First-principles data

| Crystal | Symmetry | System | Functional | Remark | Result |
|---|---|---|---|---|---|
| gas-phase ion-pair formation e⁻ + EtSH → CH2CH2SH⁺ (rearranged) + H⁻ + e⁻ | - | parent molecule: ethanethiol | ωB97M-V//ωB97X-D3(BJ) | not checked against measurements | thermodynamic threshold (T = 0 K) 10.14 eV |
| N diffusion along the [1-100] symmetric tilt boundary with a (11-21) boundary plane in hcp Ru | - | - | GGA-PBEsol | the same calculation in r2SCAN missed its lab check | substitutional N energy relative to the most stable N site there 0.98 eV; relative energy of interstitial N, referenced to the most stable N state there 0.00 eV |
| alpha-cristobalite SiO2 (101) surface, single silanol coverage 4.9 /nm² | - | reaction O-Mo(NtBu)2(NMe2)* + H → O-Mo(NtBu)2(NMeCH2)* + H2 (hydrogen abstraction by a radical; following O-H* + Mo(NtBu)2(NMe2)2 → O-Mo(NtBu)2(NMe2)* + HNMe2; the grafted Mo is bonded to one O of the surface), 1.63 nm² cell | rev-vdW-DF2//r2SCAN+rVV10 | not checked against measurements | energy of adsorption before reaction, with negative values for bound states -0.09 eV; ΔE_rxn from the separated reactants to the separated products -0.93 eV; energy of reaction from isolated reactants to adsorbed products, before any product desorbs -0.99 eV; desorption energy of the volatile product 0.05 eV |
| cyclo[CH(SiCl3)CHCHCHCH]* → cyclo[CH(SiCl2)CHCHCHCH]* + Cl* on Si-terminated IrSi(011) (b < a < c) | - | - | harmonic transition-state theory on r2SCAN+rVV10//rev-vdW-DF2 | the same calculation in rev-vdW-DF2 missed its lab check on barriers; the barrier may be too low, as DFT didn't follow the whole path | log10 k_fwd (s⁻¹) at 200 °C -4.5; log10 k_fwd (s⁻¹) at 300 °C -1.5; log10 k_fwd (s⁻¹) at 400 °C 0.7; common logarithm of the rate constant of the back reaction in s⁻¹ per site, at 300 °C and unit coverages -17.7; log10 of the reactive sticking coefficient at 300 °C -1.9 |
| the reaction Me-amd* → CH3CNCH3* + CH3N* on RuAl(100) | - | Me-amd: N,N'-dimethylacetamidinate | non-spin-polarized r2SCAN+rVV10//rev-vdW-DF2 in VASP | the same calculation in rev-vdW-DF2 missed its lab check; these minima needn't be the lowest | intrinsic forward barrier from the minimum immediately before the transition state 0.182 eV; reverse barrier height measured from the first local minimum past the saddle point 0.532 eV |
| AlEt3 adsorbed on bare α-Al2O3(0001) | - | coverage 0.73 per nm², intact | r2SCAN+rVV10 | not checked against measurements; counts from the monomer, though the vapour can be largely dimers; at best metastable, as a reacted form is lower in r2SCAN+rVV10 | adsorbate binding energy E_b (more negative = stronger binding) -2.98 eV |
| GeSi3 | P-4m2 | Na on Si's site, an ordered alloy, on the 2g site with 2 Si + 2 Ge neighbours at a mean 2.38 Å | r²SCAN | may be far off, from a poor partition | net atomic charge of Na from Bader analysis, defect charge state +1 0.78 e; net atomic charge of Na from Bader analysis, defect charge state -2 0.78 e |
| gas-phase dissociative ionization e⁻ + MeCN → CN + CH3⁺ + 2 e⁻ | - | parent molecule: acetonitrile | B2GP-PLYP-D3(BJ)//ωB97X-D3(BJ) | this method's mean absolute error is over its lab check's limit | thermodynamic threshold (T = 0 K) 15.16 eV |
| monoclinic HfO2 | - | W replacing Hf (W_Hf), charge +1, spin 1/2, about C1 symmetry, nucleus: Hf with 7 O at 2.04 to 2.28 Å, 3.41 Å from the atom with the most spin | HSE | hardly checked against measurements for such a metal; the isotropic part lacks core polarization | isotropic hyperfine coupling constant of ¹⁷⁷Hf 7.25 MHz; ¹⁷⁷Hf anisotropic hyperfine parameter b (A∥ = a + 2b) 0.66 MHz |
| reaction CF2ClCF2Cl(g) + e⁻ → CF2ClCFCl⁺(g) + F⁻(g) + e⁻ | - | parent molecule: 1,2-dichlorotetrafluoroethane | B2GP-PLYP-D3(BJ)//ωB97X-D3(BJ) | not checked against measurements | thermodynamic threshold (T = 0 K) 10.15 eV |
| the transition state in the aqueous oxidation of the Si-H bond of Si(SiH3)2F-H (a cluster model of silicon) by H2O2 with HF | - | 3 further explicit waters, etchant at 1 mol/L, its parts already together, one-step oxidation; at this point: Si-O forms, H-O forms, Si-H breaks, O-O breaks and 4 H transfers | B3LYP-D4/C-PCM | - | Si–H(leaving group) distance 1.556 Å; absolute value of the imaginary frequency 608 cm-1; internuclear distance of the nascent Si–O bond 1.818 Å; angle between the forming bond and the leaving-group bond 61 deg |
| In-Ga-Zn oxide (amorphous, 10:1:1 metal atomic ratio) | - | O atom (bonded to 3 In and 1 Ga; 3.51 Å from the defect) at interstitial H (charge +1; as a hydroxyl; nearest metals In at 2.6 Å, In at 2.6 Å, In at 3.0 Å, In at 3.1 Å and In at 3.2 Å) | LAK on r2SCAN geometries | such values missed their lab check; a learned potential made the glass; includes a lasting rearrangement of the glass | electric quadrupole coupling constant C_Q of the O-17 nucleus 3.25 MHz |